Simulation summary

DFT (PBE) gives Na3AsP2H18 [P-3m1] an average volume per atom of 9 Å³ per atom. MACE-MPA-0+D3(BJ) (machine-learned potential) gives the (100) surface of HfO2 [P42/nmc] (3.6 Å film) an E_surf of 1.2 J/m². r2SCAN+rVV10 predicts that a sheet of Mo2SeTe3 [P21/m] (1 layer) (remark: doubtful) has an E_vac − E_CBM of 4.0 eV. DFT (PBEsol) predicts that CaCu5-type LaCu₅ has a computed bandgap of 0.0 eV. When it is measured, the band gap is 0 eV (Haucke compound, a metal, no gap). DFT (PBE) gives novgorodovaite (CaCH₂O₃Cl) (remark: doubtful: it includes the strain energy of another functional's geometry) a ΔE_f of -1.7 eV per atom. PBE+D3(BJ) gives monoclinic Bi₂Sb₂Se₃Te₃ [C2/m] an a of 19.54 angstrom, a b-axis lattice constant of 4.216 angstrom, a c lattice constant of 7.305 angstrom, a crystal density of 7.126 g cm⁻³, a ⟨d_NN⟩ of 2.904 angstrom and a lattice parameter β (conventional cell) of 97.04 deg. hybrid DFT (HSE06) gives rhombohedral InGaSe₂ [R3m] a computed bandgap of 1.1 eV. DFT (PBE) gives Cu substituting for Ag in Ag [Fm-3m] (1 in 27) (remark: doubtful) a N(E) within ~0.4 eV of E_F of 0.269 states/eV per atom. DFT (PBEsol) predicts that a gallium atom occupying a silicon lattice site (site 4 of 7) in trigonal SnSi₇C₄Ge₄ [P3m1] (14.3% Ga) has a N(E) within ~0.4 eV of E_F of 0.141 states/eV per atom. DFT (r2SCAN) predicts that a tetragonal TiZrN₂(110) slab [P4/mmm] (4.4 Å film) has an E_surf of 1.5 J/m². DFT (PBE) gives B2 ScAg a N(E) within ~0.2 eV of E_F of 0.870 states/eV per atom and an average Fermi velocity of 4.245 10⁵ m/s. PBE+D3(BJ) predicts that neutral antisite tellurium on the sulfur sublattice in rhombohedral Sb₂SSeTe [R3m] (35-atom cell, from the pure elements) has a formation energy E_f of 0.3 eV. DFT (LDA) predicts that the (11-20) surface of CdGeP2 [R3m] (4.0 Å film) has a computed bandgap of 1.2 eV. Measurements on bulk CdGeP2 (I-42d) find a band gap of 1.8 eV (0 K). DFT (r2SCAN) predicts that the neutral niobium vacancy in trigonal VNbCN [P3m1] (under -1.5% of biaxial strain in the (0001) plane, 36-atom cell) has a N(E) within ~0.4 eV of E_F of 0.422 states/eV per atom. DFT (PBEsol) predicts that monoclinic SiC [P2₁] has a computed bandgap of 0.0 eV. Experiment gives SiC (3C) a band gap of 2.3 eV (indirect; same value listed for 0 K and room temperature). DFT (PBEsol) gives a carbon atom occupying a nitrogen lattice site (site 3 of 3) in monoclinic Y₂ScIn₃N₆ [C2] (5.56% C) an a of 5.799 angstrom, a b-axis lattice constant of 9.886 angstrom, a c lattice constant of 5.799 angstrom, a ⟨d⟩ from the doped site to its 6 NNs of 2.370 angstrom and a volumetric strain based on volume per atom of 0.548 %. MACE-MPA-0 (machine-learned potential) gives hexagonal TaMoC₂ [P6̄m2] a bulk elastic modulus of 361 GPa. MS2 predicts that W2MoN3 [P-6m2] has a N(E) within ~0.4 eV of E_F of 0.507 states/eV per atom. DFT (PBE) predicts that hexagonal Li₃As [P6/mmm] has an a of 4.534 angstrom and a c lattice constant of 4.930 angstrom. PW91 predicts that a chalcopyrite AgAlS₂(110) slab [I4̄2d] (9.9 Å film) (remark: doubtful: it includes the strain energy of another functional's geometry) has an E_surf of 0.5 J/m². DFT (PBE) predicts that Y substituting for Zr (site 1 of 2) in HfZr3O8 [Amm2] (1 in 6) has an a of 3.672 angstrom, a b-axis lattice constant of 7.299 angstrom, a c lattice constant of 10.49 angstrom, a ⟨d⟩ from the doped site to its 4 NNs of 2.283 angstrom and a volumetric strain based on volume per atom of 1.998 %. B3LYP gives monoclinic MnZnCl₄ [C2/m] a computed bandgap of 4.4 eV. DFT (LDA) gives the neutral oxygen vacancy (site 3 of 4) in orthorhombic Sn₂GeSiO₈ [Cmm2] (24-atom cell) a computed largest E_g near the Fermi energy of 1.479 eV and a computed E_LUMO − E_HOMO of 1.479 eV. hybrid DFT (HSE06) predicts that a mercury atom occupying a thallium lattice site (next to 3 Se and 1 Tl) in trigonal Tl₂Ga₂Se₃Te [P3m1] (1 in 8) (remark: doubtful) has a total magnetic moment per cell of 0.000 μB and a maximum local spin moment of 0.000 μB.